Computed values

Crystal & Space group & Method & Remark & Result \\
\hline
1T-Lu$_{2}$CCl$_{2}$ & - & r2SCAN+rVV10 & - & hole effective mass in the heaviest direction 44.75 m_0; energy separation to the next band at the valence band maximum 0.00 eV; minimum CB to CB+1 separation ΔE$_{min}$ around the CBM 3.58 eV; minimum splitting between the top two valence bands near the VBM 0.00 eV; avg. intralayer hole eff. mass 1.67 m_0 \\
BaZnO2 & P3121 & DFT-PBE & - & hole effective mass in the heaviest direction 5.74 m_0; density of states effective mass of holes m$_{dh}$ 6.83 m_0; energy separation to the next band at the valence band maximum 0.05 eV; minimum splitting between the top two valence bands near the VBM 0.00 eV \\
Cd$_{4}$P$_{2}$Se & P4$_{2}$/nmc & DFT-r2SCAN & - & hole effective mass in the heaviest direction 0.61 m_0; energy separation to the next band at the valence band maximum 0.08 eV; minimum CB to CB+1 separation ΔE$_{min}$ around the CBM 1.05 eV; minimum splitting between the top two valence bands near the VBM 0.00 eV; heavier-carrier mean m* 0.55 m_0 \\
AuAlTe$_{2}$ & Ibam & r2SCAN+D4 & - & hole effective mass in the heaviest direction 1.73 m_0; density of states effective mass of holes m$_{dh}$ 0.56 m_0; energy separation to the next band at the valence band maximum 1.22 eV; minimum splitting between the top two valence bands near the VBM 1.07 eV \\
Rb4TiO4 & I-4 & DFT-r2SCAN & - & hole effective mass in the heaviest direction 18.96 m_0; energy separation to the next band at the valence band maximum 0.06 eV; minimum CB to CB+1 separation ΔE$_{min}$ around the CBM 2.76 eV; minimum splitting between the top two valence bands near the VBM 0.00 eV \\
RbICl2 & Pnma & r2SCAN+rVV10 & - & hole effective mass in the heaviest direction 6.83 m_0; energy separation to the next band at the valence band maximum 0.24 eV; minimum CB to CB+1 separation ΔE$_{min}$ around the CBM 0.00 eV; minimum splitting between the top two valence bands near the VBM 0.00 eV; splitting between the spin-up and spin-down conduction band minima 0.00 eV; magnitude of the exchange splitting of the valence band edge 0.00 eV \\
Rb2ZrO3 & Cmcm & DFT-r2SCAN & - & hole effective mass in the heaviest direction 37.19 m_0; energy separation to the next band at the valence band maximum 0.21 eV; minimum CB to CB+1 separation ΔE$_{min}$ around the CBM 0.91 eV; minimum splitting between the top two valence bands near the VBM 0.04 eV \\
scheelite-type HfSiO4 & I41/a & DFT-r2SCAN & - & hole effective mass in the heaviest direction 9.17 m_0; energy separation to the next band at the valence band maximum 0.00 eV; minimum CB to CB+1 separation ΔE$_{min}$ around the CBM 0.00 eV; minimum splitting between the top two valence bands near the VBM 0.00 eV \\
RbIn4Br5 & P4/mmm & r2SCAN+rVV10 & - & hole effective mass in the heaviest direction 3.55 m_0; energy separation to the next band at the valence band maximum 0.63 eV; minimum CB to CB+1 separation ΔE$_{min}$ around the CBM 0.96 eV; minimum splitting between the top two valence bands near the VBM 0.43 eV \\
ordered Hg$_{0.25}$Zn$_{0.75}$Se & Pmm2 & r2SCAN+rVV10 & - & hole effective mass in the heaviest direction 7.87 m_0; energy separation to the next band at the valence band maximum 0.08 eV; minimum CB to CB+1 separation ΔE$_{min}$ around the CBM 1.90 eV; minimum splitting between the top two valence bands near the VBM 0.01 eV; splitting between the spin-up and spin-down conduction band minima 0.00 eV; magnitude of the exchange splitting of the valence band edge 0.00 eV \\
SiI$_{2}$ & P$\bar{3}$m1 & r2SCAN+rVV10 & - & hole effective mass in the heaviest direction 1.18 m_0; energy separation to the next band at the valence band maximum 1.61 eV; minimum CB to CB+1 separation ΔE$_{min}$ around the CBM 0.35 eV; minimum splitting between the top two valence bands near the VBM 1.44 eV; average in-plane m$_{e}$* 0.25 m_0 \\
LuCuSe2 & P3m1 & DFT-r2SCAN & - & hole effective mass in the heaviest direction 0.886 m_0; energy separation to the next band at the valence band maximum 0.00 eV \\
Mg$_{2}$BiI & R$\bar{3}$m & r2SCAN+rVV10 & or more & hole effective mass in the heaviest direction 50 m_0 \\
K$_{3}$TlF$_{4}$ & R3m & DFT-r2SCAN & - & hole effective mass in the heaviest direction 0.66 m_0; energy separation to the next band at the valence band maximum 2.83 eV; minimum CB to CB+1 separation ΔE$_{min}$ around the CBM 1.09 eV; minimum splitting between the top two valence bands near the VBM 2.73 eV; heavier-carrier mean m* 0.75 m_0; heavier-to-lighter carrier mean effective mass ratio 1.14 \\
PbSb2O6 & P-31m & DFT-r2SCAN & - & hole effective mass in the heaviest direction 0.93 m_0; energy separation to the next band at the valence band maximum 1.51 eV; minimum CB to CB+1 separation ΔE$_{min}$ around the CBM 2.78 eV; minimum splitting between the top two valence bands near the VBM 1.33 eV \\
Cs$_{2}$AgSbBr$_{6}$ double perovskite & Fm$\bar{3}$m & r2SCAN+rVV10 & - & hole effective mass in the heaviest direction 0.36 m_0; energy separation to the next band at the valence band maximum 1.18 eV; minimum CB to CB+1 separation ΔE$_{min}$ around the CBM 2.17 eV; minimum splitting between the top two valence bands near the VBM 1.08 eV \\